First-principles data

monoclinic Pt<sub>2</sub>CoNiAl<sub>6</sub> [Pm, no. 6], +1.5% biaxial strain in the (001) plane; r2SCAN; cell length a: 5.130 Å; lattice parameter b: 4.157 Å; unit-cell edge length c: 7.024 Å; theoretical density: 7.422 g/cc; nearest-neighbor distance averaged over all atoms: 2.453 Å; minimum first-shell distance around Pt: 2.483 Å
monoclinic ordered Ga<sub>0.25</sub>In<sub>0.25</sub>Al<sub>0.5</sub>N [C2/m, no. 12], -0.75% uniaxial strain along [001]; HSE06; cell length a: 10.00 Å; lattice parameter b: 3.000 Å; unit-cell edge length c: 5.183 Å; theoretical density: 6.388 g/cc; nearest-neighbor distance averaged over all atoms: 2.047 Å; minimum first-shell distance around Al: 1.997 Å
TiHf2VO8 [C222]; r2SCAN; cell length a: 5.455 Å; lattice parameter b: 10.04 Å; unit-cell edge length c: 5.501 Å; theoretical density: 6.436 g/cc; nearest-neighbor distance averaged over all atoms: 1.961 Å; minimum first-shell distance around V: 1.948 Å
hexagonal CaGaAsO [P6<sub>3</sub>mc, no. 186]; HSE06; cell length a: 3.901 Å; unit-cell edge length c: 11.55 Å; theoretical density: 4.381 g/cc; nearest-neighbor distance averaged over all atoms: 2.128 Å; minimum first-shell distance around Ga: 1.868 Å; largest Ga–ligand distance in the first coordination shell: 1.868 Å